Q: What does rev-vdW-DF2 on r2SCAN+rVV10 geometries give for the reaction Mg-O + NH3 → Mg-NH2 + H-O of one molecule with one Mg-O bond in a-CaMgSi2O6 (magnesium–oxygen bond of 1.96 Å taken as representative, attacked magnesium with 4 O neighbours, leaving oxygen bonded to 1 Si, 1 Mg and 1 Ca at 104° and 127° to the bond) (remark: barely checked against measurements; a learned potential made the glass; other bonds change too; probably about 0.2 eV too low, to judge by coupled cluster on molecules; the search is unsure in glasses with a metal; the attacked bond doesn't fully break)?
A: The E_TS (vs. free gas + empty glass) is 1.86 eV.

Task: estimate the rev-vdW-DF2 on r2SCAN+rVV10 geometries result for the reaction Si-O + HCl → Si-Cl + H-O of one molecule with one Si-O bond in amorphous Si4O5N2 (at one 1.62 Å bond picked as typical, with the attacked Si bonded to 3 O and 1 N, and the leaving O to 2 Si at an angle of 124° to the bond) (remark: barely checked against measurements; a learned potential made the glass; probably about 0.2 eV too low, to judge by coupled cluster on molecules; the attacked bond doesn't fully break).
Answer: E_TS (vs. free gas + empty glass) 1.65 eV and ΔE‡ relative to the molecule's lowest minimum beside the bond 1.66 eV

Q: What does r2SCAN+rVV10 give for the reaction Hf-O + H2 → Hf-H + H-O of one molecule with one Hf-O bond in a-Hf2Si2O5N2 (at one 1.96 Å bond picked for a low transition state, with the attacked Hf bonded to 4 O and 2 N, and the leaving O to 1 Si and 1 Hf at an angle of 131° to the bond) (remark: barely checked against measurements; a learned potential made the glass; probably about 0.2 eV too low, to judge by coupled cluster on molecules; the search is unsure in glasses with a metal; the attacked bond doesn't fully break)?
A: The E_TS (vs. free gas + empty glass) is 0.97 eV and the ΔE‡ relative to the molecule's lowest minimum beside the bond is 0.73 eV.

Task: estimate the r2SCAN+rVV10 result for the reaction Si-C + H2 → Si-H + H-C of one molecule with one Si-C bond in a-SiCN:H with 21 at.% H (modeled as Si46N32C26H28) (cleavage of one 2.03 Å bond chosen for a low-lying transition state, between an attacked Si bonded to 2 N and 2 C and a leaving C bonded to 4 Si at 112°, 121° and 131° to the cleaved bond) (remark: barely checked against measurements; the glass is a bond-switching model; other bonds change too; this glass's gap and easiest reactions may be those of defects; probably about 0.2 eV too low, to judge by coupled cluster on molecules).
Answer: E_TS (vs. free gas + empty glass) 1.37 eV and ΔE‡ relative to the molecule's lowest minimum beside the bond 1.32 eV

Task: estimate the PBE0-D3(BJ) on r2SCAN+rVV10 geometries result for the reaction Sr-O + NH3 → Sr-NH2 + H-O of one molecule with one Sr-O bond in a-SrTiO3 (at one 2.79 Å bond picked as typical, with the attacked Sr bonded to 8 O, and the leaving O to 3 Ti and 2 Sr at angles of 75°, 83°, 88° and 161° to the bond) (remark: barely checked against measurements; a learned potential made the glass; other bonds change too; probably about 0.2 eV too low, to judge by coupled cluster on molecules; the search is unsure in glasses with a metal; the attacked bond doesn't fully break).
Answer: E_TS (vs. free gas + empty glass) 1.56 eV and ΔE‡ relative to the molecule's lowest minimum beside the bond 0.53 eV

Task: estimate the r2SCAN on r2SCAN+rVV10 geometries result for the reaction Se-Se + HCl → Se-Cl + H-Se of one molecule with one Se-Se bond in a-As2Se3 (minimum from a search over such bonds) (remark: barely checked against measurements; a learned potential made the glass; probably about 0.2 eV too low, to judge by coupled cluster on molecules).
Answer: E_TS (vs. free gas + empty glass) 0.97 eV

Task: estimate the r2SCAN+rVV10 result for the reaction Ge-Ge + CH3OH → Ge-OCH3 + H-Ge of one molecule with one Ge-Ge bond in a-GeSe (at a representative 2.6 Å bond whose attacked Ge binds 3 Se and 1 Ge and whose leaving Ge binds 2 Se and 1 Ge at 94° and 103° to the bond) (remark: barely checked against measurements; a learned potential made the glass; probably about 0.2 eV too low, to judge by coupled cluster on molecules; the attacked bond doesn't fully break).
Answer: E_TS (vs. free gas + empty glass) 2.12 eV and ΔE‡ relative to the molecule's lowest minimum beside the bond 1.98 eV

Task: estimate the r2SCAN+rVV10 result for the reaction O-H* + WF6 → O-WF5* + HF (first ligand exchange) on AlN(10-10) with full OH coverage of the surface Al sites and full H coverage of the surface N sites (one per site) (in-plane supercell area 0.93 nm²) (remark: this method missed its lab check on barriers).
Answer: transition-state energy relative to the separated reactants -0.88 eV and reverse activation barrier measured from the adsorbed final state 0.38 eV